Calculated properties

Compound & Symmetry & System & Method & Remark & Result \\
\hline
C54 titanium disilicide & - & uniaxial strain ∥ [010]: +2.25%, transverse dimensions constant & GGA-PBE & - & density of states within about 0.2 eV of the Fermi energy 0.368 states/eV per atom \\
LuLaRu$_{6}$Si$_{4}$ & P6/mmm, #191 & -3% biaxial (0001) strain at constant perpendicular cell length & GGA-PBEsol & - & density of states within about 0.4 eV of the Fermi energy 0.788 states/eV per atom; average in-plane stress (tensile positive) -14.82 GPa \\
Hf$_{3}$SnO$_{8}$ & Cmmm, #65 & - & SCAN & doubtful: it includes the strain energy of another functional's geometry & formation energy per atom -3.3 eV per atom \\
NaBeAs & P6$_{3}$/mmc, #194 & - & SevenNet-l3i5 (machine-learned potential) & - & modulus of rigidity (Hill average) 24.45 GPa; isotropic Young's modulus in the Voigt–Reuss–Hill (VRH) scheme 61.67 GPa; c$_{11}$ 131.5 GPa; c$_{12}$ 42.14 GPa; c$_{13}$ 11.62 GPa; c$_{33}$ 49.39 GPa \\